Formula; Symmetry; System; Theory; Remark; Result
wurtzite ZnO; P6_3mc; Os substitutional on Zn (Os_Zn), lowest-energy configuration for each charge state; DFT-HSE06; "the spin is unsure; a charge isn't stable at this strain; not checked against measurements"; (+2/+1) charge transition level above the VBM at +1.5% hydrostatic volume change 2.490 eV
zinc-blende GaAs; F-43m; Mg on Ga's site next to interstitial H, in its lowest form at each charge; DFT-HSE06; "the pair may not be bound; a charge isn't stable at this strain"; "(0/-2) charge transition level above the VBM at +1.5% hydrostatic volume change 1.328 eV; (0/-2) charge transition level above the VBM at +1% strain under uniaxial stress along [110], most favorable defect orientation 1.276 eV"
zinc-blende SiC; -; pair made of C on the Si site and C on the Si site (C_Si–C_Si), lowest-energy configuration for each charge state; DFT-HSE06; "the pair may not be bound; not checked against measurements"; "(+1/0) charge transition level above the VBM at +1.5% hydrostatic volume change 0.301 eV; thermodynamic transition level +1/0 above the valence band edge for +2% biaxial strain on (001), in the most stable defect orientation 0.307 eV; (+1/0) charge transition level above the VBM at -1% strain under uniaxial stress along [110], most favorable defect orientation 0.149 eV; (+1/0) charge transition level above the VBM at +1% strain under uniaxial stress along [110], most favorable defect orientation 0.303 eV"